formula  system  functional  remark  thermochemical threshold energy at 0 K [eV]
the gas-phase dissociative ionization e⁻ + SiH2(AsH3) → SiH2 + AsH3⁺ + 2 e⁻  -  B2GP-PLYP-D3(BJ)//ωB97X-D3(BJ)  not checked against measurements  10.47
SiHCl$_{2}$ + Cl⁻ channel of DEA to gaseous SiHCl$_{3}$  -  ωB97M-V//ωB97X-D3(BJ)  not checked against measurements  1.20
the gas-phase dissociative electron attachment e⁻ + GeClI → GeI + Cl⁻  -  ωB97M-V//ωB97X-D3(BJ)  not checked against measurements  0.35
gas-phase ion-pair formation e⁻ + EtCOMe → CH3CH2CO⁺ + CH3⁻ + e⁻  parent molecule: 2-butanone  B2GP-PLYP-D3(BJ)//ωB97X-D3(BJ)  not checked against measurements  10.23
gas-phase dissociative electron attachment e⁻ + SiMe(NHMe) → Si(NHMe) + CH3⁻  -  CCSD(T)//ωB97X-D3(BJ)  not checked against measurements  3.04
gas-phase dissociative ionization e⁻ + Ni(iPr-amd) → Ni + iPr-amd⁺ (rearranged) + 2 e⁻  iPr-amd: N,N'-diisopropylacetamidinato  PBE0-D3(BJ)//ωB97X-D3(BJ)  not checked against measurements  8.70
gas-phase dissociative ionization e⁻ + TeMeCl → TeCl⁺ + CH3 + 2 e⁻  -  B2GP-PLYP-D3(BJ)//ωB97X-D3(BJ)  not checked against measurements  10.98
gas-phase dissociative electron attachment e⁻ + GeCl2(NCMe) → GeCl(NCMe) + Cl⁻  NCMe: acetonitrile  PBE0-D3(BJ)//ωB97X-D3(BJ)  not checked against measurements  0.44
gas-phase dissociative electron attachment e⁻ + ZrCpF2 → ZrCpF + F⁻  -  B2GP-PLYP-D3(BJ)//ωB97X-D3(BJ)  not checked against measurements  3.33
gas-phase dissociative ionization e⁻ + BCl(NMe2)2 → BCl(NMe2) + NMe2⁺ + 2 e⁻  -  PBE0-D3(BJ)//ωB97X-D3(BJ)  not checked against measurements; a ground state's spin is unsure; the ion is taken intact, though it has a lower isomer  13.25
gas-phase ion-pair formation e⁻ + Zr(NMe2) → Zr⁺ + NMe2⁻ + e⁻  -  r²SCAN-D4//ωB97X-D3(BJ)  not checked against measurements; a ground state's spin is unsure; an atom's spin-orbit lowering may be too small  9.37
the gas-phase dissociative electron attachment e⁻ + OsOCl4 → OsCl4⁻ + O  -  B2GP-PLYP-D3(BJ)//ωB97X-D3(BJ)  not checked against measurements  1.14
gas-phase dissociative electron attachment e⁻ + RhCp(C4H6) → Rh(C4H6) + Cp⁻  ligand: butadiene  ωB97M-V//ωB97X-D3(BJ)  not checked against measurements  2.47
electron-attachment-induced fragmentation of vapor-phase SnClI$_{2}$ into SnClI⁻ and neutral I  -  r²SCAN-D4//ωB97X-D3(BJ)  not checked against measurements  -0.74
gas-phase dissociative ionization e⁻ + TiCpBr → TiBr⁺ + Cp + 2 e⁻  -  ωB97M-V//ωB97X-D3(BJ)  not checked against measurements; unsure, as CCSD(T) disagrees  11.52
gas-phase dissociative ionization e⁻ + tBuCOOH → (CH3)2CC(O)OH + CH3⁺ + 2 e⁻  parent molecule: pivalic acid  B2GP-PLYP-D3(BJ)//ωB97X-D3(BJ)  this method's mean absolute error is over its lab check's limit  13.01
gas-phase dissociative electron attachment e⁻ + Zn(OH)(hfac) → Zn(hfac) + OH⁻  hfac: hexafluoroacetylacetonato  B2GP-PLYP-D3(BJ)//ωB97X-D3(BJ)  not checked against measurements  2.35
the gas-phase dissociative ionization e⁻ + Cu(OMe) → Cu⁺ + OCH3 + 2 e⁻  -  CCSD(T)//ωB97X-D3(BJ)  not checked against measurements  10.40
SiH$_{3}$ + O⁻ channel of DEA to gaseous SiH$_{3}$O  parent molecule: siloxy radical  r²SCAN-D4//ωB97X-D3(BJ)  not checked against measurements  3.12
the gas-phase dissociative electron attachment e⁻ + SiF(OH)3 → SiF(OH)2⁻ + OH  -  CCSD(T)//ωB97X-D3(BJ)  not checked against measurements  4.29
gas-phase dissociative electron attachment e⁻ + InH2(OiPr) → InH2⁻ + OiPr  -  ωB97M-V//ωB97X-D3(BJ)  not checked against measurements  2.02
gas-phase dissociative ionization e⁻ + CF3CH=CHF → CF3CHCF⁺ (rearranged) + H + 2 e⁻  parent molecule: (E)-1,3,3,3-tetrafluoropropene  CCSD(T)//ωB97X-D3(BJ)  -  11.95
e + SnF(OH)$_{3}$ → F + Sn(OH)$_{3}$+ + 2e (dissociative ionization, gas phase)  -  B2GP-PLYP-D3(BJ)//ωB97X-D3(BJ)  not checked against measurements  12.82
O⁻ + POCl⁺ ion-pair channel of gas-phase PO$_{2}$Cl under electron impact  -  ωB97M-V//ωB97X-D3(BJ)  not checked against measurements  14.35
Cl⁻ + TiCl$_{2}$(NC$_{4}$H$_{8}$)⁺ ion-pair channel of gas-phase TiCl$_{3}$(NC$_{4}$H$_{8}$) under electron impact  ligand: pyrrolidino  r²SCAN-D4//ωB97X-D3(BJ)  not checked against measurements  8.02
electron-impact fragmentation of TiCl$_{2}$(NH$_{2}$)$_{2}$ gas into the positive ion TiCl$_{2}$(NH$_{2}$)⁺ and the negative ion NH$_{2}$⁻  -  CCSD(T)//ωB97X-D3(BJ)  not checked against measurements; some of this molecule's thresholds have a large triples correction  10.88
H⁻ + CF$_{2}$Br⁺ ion-pair channel of gas-phase CHF$_{2}$Br under electron impact  -  CCSD(T)//ωB97X-D3(BJ)  not checked against measurements  11.93
gas-phase dissociative electron attachment e⁻ + SiH3(iPr) → SiH3 + iPr⁻  -  CCSD(T)//ωB97X-D3(BJ)  not checked against measurements  3.66
gas-phase dissociative electron attachment e⁻ + ZnEt2(AsH3) → ZnEt(AsH3) + C2H5⁻  -  PBE0-D3(BJ)//ωB97X-D3(BJ)  not checked against measurements  3.08
gas-phase ion-pair formation e⁻ + Hf(iPr)Cl3 → HfCl3⁻ + iPr⁺ + e⁻  -  PBE0-D3(BJ)//ωB97X-D3(BJ)  not checked against measurements  9.10
dissociative ionization of gaseous NiBr(NH$_{2}$) to NiBr⁺ + NH$_{2}$ + 2e⁻ by electron impact  -  CCSD(T)//ωB97X-D3(BJ)  not checked against measurements; a ground state's spin is unsure  12.19
gas-phase dissociative ionization e⁻ + ZrMeF3 → ZrF3 + CH3⁺ + 2 e⁻  -  CCSD(T)//ωB97X-D3(BJ)  not checked against measurements  12.96